{"formula": "amorphous In-Zn oxide (In:Zn = 1:5)", "case": "Zn atom (neighbours O at 1.94, 1.98 and 2.02 Å; H at 1.68 Å; nearest metal Zn at 2.97 Å; 1.68 Å from the defect) at interstitial H (charge 0; as H on metal; nearest metals Zn at 1.7 Å, Zn at 1.7 Å, In at 2.8 Å, Zn at 3.0 Å and In at 3.0 Å)", "xc": "LAK on r²SCAN geometries", "remark": "a learned potential made the glass; the structure isn't a minimum in HSE06; this form is never the stable one in HSE06", "atomic s spin population ρs in the PAW sphere [electrons]": -0.001, "l = 1 projected spin population in the atom's PAW augmentation sphere [electrons]": 0.007, "d contribution to the atomic spin moment inside the PAW sphere [electrons]": 0.023}
{"formula": "Al2O3/Si(001) interface", "case": "O atom (bonded to 2 Si at 1.72 to 1.73 Å and 1 Al at 1.97 Å; 0.2 Å into the amorphous Al2O3 from the interface) in a stack", "xc": "HSE06", "remark": "one small model of the interface", "ground-state O partial charge from intrinsic atomic orbitals [e]": -0.85}
{"formula": "amorphous In-Zn oxide (In:Zn = 2:1)", "case": "O atom (neighbours Zn at 1.98 Å (which has 3 O), Zn at 2.09 Å (5 O), In at 2.20 Å (6 O), In at 2.23 Å (5 O); 2.45 Å from the defect) at an O vacancy (charge 0; the missing O was bonded to 3 In and 1 Zn; nearest metals In at 1.7 Å, Zn at 1.8 Å, In at 2.2 Å, In at 3.0 Å and In at 3.3 Å)", "xc": "r2SCAN", "remark": "such values missed their lab check; a learned potential made the glass; it may ionize in a larger cell; the sign means little, as η is near 1", "¹⁷O quadrupole coupling constant (C_Q) [MHz]": -3.39, "electric field gradient asymmetry parameter": 1}
{"formula": "bixbyite scandia", "case": "hydrogen in an interstitial position, charge +1, atom: Sc with 6 O at 2.06 to 2.20 Å and 1 H at 2.15 Å, 2.1 Å from the defect", "xc": "PBEsol ΔSCF on r²SCAN geometries", "remark": "such values missed their lab check, which had only other elements", "Sc 2p XPS chemical shift vs. the equivalent site in the defect-free crystal [eV]": 0.23, "Sc 2p core-level shift with respect to the site-averaged pristine bulk value [eV]": 0.20}
{"formula": "cubic IrAl", "sg": "Pm-3m", "case": "free-standing 0.44 nm diameter [111] nanowire, 6 atoms/cell, cell formula Al3Ir3", "xc": "r2SCAN", "remark": "magnetic here, unlike the bulk, perhaps spuriously", "largest local magnetic moment on any atom [μ_B]": 0.43, "min. on-site moment μ_min (negative if antiparallel to μ_max) [μ_B]": -0.01, "net total of the atom-resolved magnetic moments (6-atom cell) [μ_B]": 1.26}
{"formula": "gaseous TeHI", "case": "name: hydridoiodotellurium", "xc": "CCSD(T)//ωB97X-D3(BJ)", "remark": "not checked against measurements", "vertical IP [eV]": 8.45, "adiabatic ionisation energy [eV]": 8.50, "adiabatic electron affinity EA_ad [eV]": 1.89}
{"formula": "HfO2 with the monoclinic P21/c structure and 6.25% cationic substitution by Ti", "case": "Hf30Ti2O64 SQS supercell, one configuration, matched to the polar phase's (001) plane at +3% biaxial strain, own lowest-energy orientation", "xc": "r²SCAN+rVV10", "mass density [g/cc]": 9.729, "ω_eff of the polar phonons [cm^-1]": 331}
{"formula": "amorphous Si3N4 with 4.3 NH2 and 4.3 NH per nm²", "case": "Hf atom (bonded to 4 F, and to 2 N of the surface) of intact adsorbed HfF4, coverage 0.86 per nm²", "xc": "r²SCAN+rVV10", "remark": "one small patch, and a learned potential made the glass; the surface is metastable, as it has a lower form", "shortest Hf–F bond [Å]": 1.91, "longest Hf-F bond distance [Å]": 1.98, "shortest Hf–N bond length to the surface [Å]": 2.37, "distance from Hf to the farthest surface N atom bonded to it [Å]": 2.45, "Δz above the uppermost heavy atom of the adsorbate-free surface [Å]": 0.9}
{"formula": "O-substituted wurtzite GaN (anion-site fraction 6.25%) with compensating cation vacancies (cation-site fraction 2.08%)", "case": "no applied stress or strain, modeled with a Ga47N45O3 cell", "xc": "HSE06 on r²SCAN+rVV10 geometries", "remark": "this method missed its lab check", "calculated E_gap (counting any defect levels) [eV]": 2.76}
{"formula": "amorphous InZnO_x (In/Zn = 5/1)", "case": "O atom (bonded to 3 In and 1 Zn; 2.63 Å from the defect) at an O vacancy holding two H (charge 0; as two H on metals; the missing O was bonded to 3 In; nearest metals In at 2.0 Å, In at 2.1 Å, In at 2.3 Å, In at 2.8 Å and In at 3.3 Å)", "xc": "r2SCAN", "remark": "such values missed their lab check; a learned potential made the glass", "¹⁷O quadrupole coupling constant (C_Q) [MHz]": 4.80, "electric field gradient asymmetry parameter": 0.06}
{"formula": "(101) surface of α-cristobalite SiO2 with 4.9 NH2 groups per nm²", "case": "band of the rock of CH3 bonded to Si (the 2nd highest in wavenumber of 3 such; 2 modes per cell) at the reacting site after the step N-H* + SiMe3(NMe2) → N-SiMe3* + HNMe2, simulation cell of 1.6 nm²", "xc": "r²SCAN+rVV10", "remark": "such values missed their lab check in r2SCAN+rVV10; one of several forms of this termination; the product may have lower forms", "intensity-weighted band center in the harmonic approximation [cm^-1]": 776}
{"formula": "amorphous In-Ga oxide (In:Ga = 1:1)", "case": "H atom (of a hydroxyl; nearest O at 0.971 and 2.31 Å; its O has Ga at 1.89 Å (which has 4 O), In at 2.28 Å (6 O)) at an O vacancy holding two H (charge +2; as one H on metal and a hydroxyl; the missing O was bonded to 1 In and 2 Ga; nearest metals Ga at 1.8 Å, Ga at 1.9 Å, In at 2.4 Å, Ga at 3.4 Å and In at 3.8 Å)", "xc": "LAK on r²SCAN geometries", "remark": "such values missed their lab check, which had only other elements; a learned potential made the glass", "²H QCC (C_Q) [MHz]": 0.284, "electric field gradient asymmetry parameter": 0.05}